Calculated properties

According to r²SCAN+rVV10, a single adatom of Cu on Ru(0001) with one quarter of its top-layer sites taken by Mg (remark: not checked against measurements; the slab's magnetism may be an artefact; the added element's arrangement is assumed) has an adatom migration barrier for hopping in the most favorable direction of 0.661 eV.
At the r²SCAN+rVV10 level, an isolated Ir adatom on strained Mo(110) (in-plane εxx = εyy = −3%) (remark: not checked against measurements) shows an adatom migration barrier for hopping in the most favorable direction of 0.837 eV.
According to RPBE, one Ni adatom on pseudomorphic 2 ML Ni/Cu(111) (remark: not checked against measurements; the added element's arrangement is assumed) has an adatom migration barrier for hopping in the most favorable direction of 0.086 eV.
At the rev-vdW-DF2 level, a single platinum atom supported on bare α-Al2O3(0001) (remark: the same calculation in r2SCAN+rVV10 missed its lab check on barriers) shows an adatom migration barrier for hopping in the most favorable direction of 0.591 eV.
At the rev-vdW-DF2 level, a single Zr adatom on bare Si(100), with buckled dimers (p(2×2)) (remark: the same calculation in r2SCAN+rVV10 missed its lab check on barriers; assumes that the spin changes freely along the path) shows an adatom migration barrier for hopping in the most favorable direction of 1.846 eV.
At the DFT (PBEsol) level, isolated Cu_ad on Rh(111) with a 1/4 ML S adlayer (remark: not checked against measurements; the added element's arrangement is assumed) shows an adatom migration barrier for hopping in the most favorable direction of 0.261 eV.
According to r²SCAN+rVV10, an isolated Mo adatom on strained Ir(111) (in-plane εxx = εyy = −1.5%) (remark: not checked against measurements) has an adatom migration barrier for hopping in the most favorable direction of 0.527 eV.
According to rev-vdW-DF2, a lone Pt ad-atom directly on GaN(10-10), with no layer in between (remark: the same calculation in r2SCAN+rVV10 missed its lab check on barriers) has an adatom migration barrier for hopping in the most favorable direction of 0.894 eV and an adatom migration barrier for hopping in the second most favorable direction of 1.386 eV.
According to RPBE, a single Ni adatom on Co(0001) (remark: the same calculation in r2SCAN+rVV10 missed its lab check on barriers) has an adatom migration barrier for hopping in the most favorable direction of 0.142 eV.
At the r²SCAN+rVV10 level, a single Nb adatom on a clean TiN(111) slab terminated by Ti (remark: this method missed its lab check on barriers; the program warned about an electronic state; the slab's magnetism may be an artefact) shows an adatom migration barrier for hopping in the most favorable direction of 0.200 eV.
According to r²SCAN+rVV10, a single Ir adatom on Ag(111) (remark: this method missed its lab check on barriers) has an adatom migration barrier for hopping in the most favorable direction of 0.035 eV.
According to r²SCAN+rVV10, a single Cu adatom on Nb(110) (remark: this method missed its lab check on barriers) has an adatom migration barrier for hopping in the most favorable direction of 0.256 eV.
At the DFT (PBEsol) level, a single Cu atom adsorbed on Mg(0001) (remark: the same calculation in r2SCAN+rVV10 missed its lab check on barriers) shows an adatom migration barrier for hopping in the most favorable direction of 0.010 eV.
According to r²SCAN+rVV10, an Re adatom on Re(0001) (remark: this method missed its lab check on barriers) has an adatom migration barrier for hopping in the most favorable direction of 0.480 eV.
According to r²SCAN+rVV10, a single Ta atom adsorbed on Ti(0001) (remark: this method missed its lab check on barriers; the saddle is unconfirmed) has an adatom migration barrier for hopping in the most favorable direction of 0.024 eV.
According to HSE06//r²SCAN+rVV10, a single C adatom on monolayer MoS2 (remark: the same calculation in r2SCAN+rVV10 missed its lab check on barriers; the adatom is metastable, as it's lower once it enters or rearranges the surface; it may sink or react before it hops; assumes that the spin changes freely along the path) has an adatom migration barrier for hopping in the most favorable direction of 1.227 eV.